Computed values

DFT (LDA) run on wurtzite-phase GaN in which arsenic occupies 8.33% of the anion positions, stress-free, Ga48N44As4 cell, uniform polarization reversal through the layered hexagonal structure (remark: not checked against measurements) finished: barrier height for polarization switching = 528.5 meV per formula unit, energy of the switched state relative to the initial state, with the dopant sites unchanged = 0.0 meV per formula unit, switched charge density along c divided by two (Ps) = 130.1 μC/cm²
PBEsol on r2SCAN+rVV10 geometries run on short-circuited TaN(111)/Zn₀.₆₇Mg₀.₃₃O(0001)/TaN(111) capacitor with a wurtzite film and N-terminated electrodes, 8 cation planes thick, ordered alloy with zigzag chains of the rarer cation, rock-salt TaN strained to fit the film, abrupt single-domain model (remark: the same calculation in r2SCAN+rVV10 missed its lab check; an electrode reconstructed; sensitive to the k-mesh; carriers spilled into the film in r2SCAN+rVV10, so barriers and fields reflect a pinned band edge, not the interface; includes any change in the interface's bonding) finished: electron barrier with polarization pointing away from the electrode minus that with it pointing toward the electrode = -0.47 eV
TASK on r2SCAN geometries run on ZnO (hexagonal, P63mc) with 2.78% Nb occupancy on the Zn site (1.2×10²¹ cm⁻³), periodic array of neutral dopants, at the undoped r2SCAN lattice, site symmetry m, no spin-orbit coupling (remark: the same calculation in HSE06 missed its lab check; another form is close in energy, and other methods may prefer it) finished: calculated host band gap change from the same number of free electrons alone (jellium countercharge, no dopant atoms) = -0.068 eV, increase in the absorption threshold energy on adding the same number of electrons to the undoped host in jellium = 1.225 eV, optical effective mass for the same electron doping modelled by a uniform neutralising background instead of dopants = 0.458 mₑ, unscreened plasma frequency of the undoped host with the same number of electrons in a jellium background = 1.88 eV
rev-vdW-DF2 run on Mo(N(CH3)2)4 adsorbed on Mo/Si-terminated tetragonal MoSi2(110) finished: vibrational zero-point energy change accompanying adsorption = 0.12 eV, net Bader charge of the adsorbate = -0.53 e, adsorbate-induced work function change, one adsorbate per 1.61 nm² = -1.10 eV, top harmonic vibrational frequency of the adsorbed species = 3025 cm^-1
r2SCAN+rVV10//rev-vdW-DF2 run on surface reaction RhH(PF₃)₄* + H* ⟶ Rh(PF₃)₄* + H₂* on the Rh(111) slab (remark: this method puts whole depositions too far uphill; an adsorbed state has a lower form, perhaps behind a barrier; the slab's lower magnetic state isn't used) finished: reaction energy with each species adsorbed separately = -0.67 eV
harmonic transition-state theory on RPBE//rev-vdW-DF2 run on N₂(ads) → 2 N(ads) on Ir(111) covered with 3.9 NH nm⁻², 1.03 nm² cell (remark: the layer rearranges into a lower form than its reference; the barrier may be far too high, as the path may not begin at the reactant's lowest pose; counts from the reactant's rearranged layer; the top may be too high, as its layer is in a higher form than the reactant's; the search may have missed a lower arrangement of the layer) finished: decadic logarithm of the forward rate coefficient in s⁻¹ at 200 °C = -21.4, decadic logarithm of the forward rate coefficient in s⁻¹ at 300 °C = -15.6, decadic logarithm of the forward rate coefficient in s⁻¹ at 400 °C = -11.5, 300 °C reverse rate constant per site at unit coverages, log10(k/s⁻¹) = -7.6
r2SCAN+rVV10 run on methyl-functionalized amorphous SiO₂ (model of SiOCH) with 2.8 Si-CH₃/nm² and 1.4 OH/nm², BCl3 adsorbed, 1.45 nm² cell (remark: one patch of a glass that a learned potential made; the slab may have a lower form) finished: shortest adsorbate–surface B–O distance (B of the adsorbate, O of the surface) = 1.60 angstrom, shortest adsorbate–surface Cl–H distance (Cl of the adsorbate, H of the surface) = 2.43 angstrom, maximum B-Cl bond elongation upon adsorption = 5 %, net molecular charge in the adsorbed state (Bader partitioning) = -0.03 e
DFT-HSE06 run on diamond-cubic Ge in Fd-3m, vacancy of Ge next to interstitial O, at the measured lattice, charge -1, spin 1/2, about Cs symmetry, nucleus: Ge with 4 Ge at 2.45 to 2.49 Å, 7.51 Å from the atom with the most spin (remark: probably depends on the cell's size; sensitive to the k-mesh; the isotropic part lacks core polarization) finished: germanium-73 hyperfine tensor eigenvalue closest to zero = -15.9 MHz, principal HFCC A(⁷³Ge), intermediate in magnitude = -16.5 MHz, principal ⁷³Ge HFCC of greatest magnitude = -19.8 MHz
collision-limit rate theory on ωB97M-V//ωB97X-D3(BJ) run on gas-phase ligand-exchange reaction Nb(CH₃)₃Cl₂ + Al(CH₃)₃ → Nb(CH₃)₄Cl + Al(CH₃)₂Cl (remark: not checked against measurements; no saddle was found, and the real rate may be far lower; a second search found a slower path, over a saddle) finished: log10 of an upper limit on the reaction probability per collision at 100 °C in the high-pressure limit = -2.0, log10 of an upper limit on the reaction probability per collision at 200 °C in the high-pressure limit = -1.5, log10 of an upper limit on the reaction probability per collision at 300 °C in the high-pressure limit = -1.2, log10 of an upper limit on the reaction probability per collision at 400 °C in the high-pressure limit = -1.0
LC-ωPBE-D3(BJ)/SMD//B3LYP-D4 run on the aqueous oxidation of the Si-Si bond of SiF-Si at a corner of a ten-atom cage cut from silicon and capped with H, as on a (111) face (a cluster model of silicon) by HO2⁻, 3 further explicit waters, etchant at 1 mol/L, multistep oxidation (remark: this method missed its lab check; the change with temperature is unreliable) finished: log10(k_Eyring/s⁻¹) per bond at 80 °C with 1 mol/L etchant = -0.8
rev-vdW-DF2//r2SCAN+rVV10 run on BF3 adsorbed on a free monolayer of MoS2, coverage 0.72 per nm², intact (remark: not checked against measurements) finished: energy of adsorption, negative when adsorption is favorable = -0.21 eV
r2SCAN-D4//ωB97X-D3(BJ) run on gas-phase ion-pair formation e⁻ + SiMe(SiH3) → SiMe⁺ + SiH3⁻ + e⁻ (remark: not checked against measurements) finished: thermodynamic threshold energy at 0 K = 8.30 eV
DD-r2SCAN run on monoclinic HfO₂, interstitial O next to a W atom occupying a Hf lattice site, in its lowest form at each charge (remark: not checked against measurements) finished: relaxation volume at charge -1, Fermi level at the top of the valence band = -2.6 Å3, relaxation volume ΔV_rel of the -1 charge state, Fermi energy at the conduction band edge = -3.9 Å3
transition-state theory on optB88-vdW//r2SCAN+rVV10 run on amorphous TiO₂ with 4.1 OH per 100 Å² of surface, (cyclopentadienyl)tris(dimethylamido)hafnium adsorbed, 1.46 nm² cell, gas at 10 Pa (remark: not checked against measurements; one patch of a glass that a learned potential made; the adsorbed molecule has a nearly broken bond) finished: log10 of the equilibrium fractional coverage by the intact molecule at 250 °C, ignoring reactions = -1.7
ωB97M-V//ωB97X-D3(BJ) run on polar dissociation of an isolated SbOF₂ molecule to SbOF⁺ and F⁻ by electron impact (remark: not checked against measurements) finished: thermodynamic threshold energy at 0 K = 10.01 eV
r2SCAN+rVV10 run on hydroxylated rutile SnO2(110), with 4.7 terminal OH and 4.7 bridging OH per nm², after replacing 0.8 OH per nm² by F, 1.29 nm² cell (remark: sensitive to the slab's thickness) finished: mean net atomic charge (Bader) of added F with 1 Sn neighbors = -0.76 e, mean F-Sn bond length for added F bonded to 1 Sn = 1.978 angstrom
PBE0-D3(BJ)/SMD//B3LYP-D4 with no outer waters run on aqueous conversion of [CdCl(H2O)5]⁺ (octahedral, singlet) to [CdCl(H2O)6]⁺ (pentagonal bipyramidal, singlet), balanced by liquid water (remark: not checked against measurements) finished: standard free energy change ΔG° at 25 °C = 18.5 kJ mol⁻¹
DFT (LDA) run on bilayer InSe (parallel, AbbA BccB → AbbA CaaC sliding), at +2% biaxial strain, sites lettered from the bottom, anions in capitals (remark: not checked against measurements) finished: monolayer C11^2D = 51.1 N/m, monolayer C12^2D = 12.4 N/m
ωB97M-V//ωB97X-D3(BJ) run on gaseous FeO(OH), name: hydroxooxoiron finished: Fe 3d character of the excess-electron orbital in the relaxed anion = 99 %, r_rms of the extra electron's orbital in the relaxed anion = 0.8 angstrom
B2GP-PLYP-D3(BJ)//ωB97X-D3(BJ) run on dissociative attachment of a free electron to S(O)H (gas phase, products SH⁻ and O) (remark: not checked against measurements) finished: thermodynamic threshold energy at 0 K = 1.91 eV
binary-encounter-Bethe (BEB) theory on Hartree-Fock orbitals with an ωB97M-V threshold run on gaseous SnMeCl, name: chloro(methyl)tin (remark: not checked against measurements) finished: electron-impact total ionization cross section (TICS) at 70 eV = 10.5 Å², electron-impact total ionization cross section (TICS) at 100 eV = 9.83 Å², electron-impact total ionization cross section (TICS) at 200 eV = 7.35 Å², electron-impact total ionization cross section (TICS) at 500 eV = 4.12 Å², electron-impact total ionization cross section (TICS) at 1000 eV = 2.45 Å²
a collision-limit estimate on r2SCAN-D4//PBE0-D3(BJ) run on gas-phase reaction [V(SH)4]2 → 2 V(SH)4 (remark: not checked against measurements; a ground state's spin is unsure; at the collision or kT/h limit) finished: log10(k∞,max/s⁻¹) at 300 °C = 13.1, log10(k∞,max/s⁻¹) at 400 °C = 13.1
r2SCAN+rVV10//rev-vdW-DF2 run on CH₃N(CH₂)CH₃ on Mo(110) (remark: the same calculation in rev-vdW-DF2 missed its lab check) finished: formation energy referenced to gas-phase CH₄, NH₃ and H₂ = 1.59 eV
r2SCAN+rVV10 run on Si(001)-2×1 with all other surface sites capped by H, band of the rock of GeH3 bonded to Ge (mixed with the rock of GeH3 bonded to Si; 2 modes per cell) at the reacting site after the step Ge2H6(g) → GeH3* + GeH3* (at neighbouring atoms of two dimers in one row (bare Si and bare Ge)), 2.4 nm² cell (remark: the product may have lower forms) finished: ω_harm (intensity-weighted mean) = 463 cm^-1, ω_harm (D in place of H) = 337 cm^-1